DFT results

formula, symmetry, case, method, work function [eV]
L10 iron platinum, P4/mmm, (100) facet, r2SCAN meta-GGA, 4.51
Mo2NbTi2, R-3m, (12-35) facet, r2SCAN meta-GGA, 3.73
DyHf4N6, Cmcm, (130) facet, r2SCAN meta-GGA, 2.01
BGe2Ru3Zr3, P-62m, (10-12) facet, r2SCAN meta-GGA, 3.76
AlRe2, I4/mmm, (110) facet, RPBE, 4.57
In3Rh4Sc, Im-3m, (211) facet, r2SCAN meta-GGA, 4.38
CoGeTm, Pnma, (201) facet, r2SCAN meta-GGA, 3.77
Cd3PdRb, Imma, (001) facet, r2SCAN meta-GGA, 2.81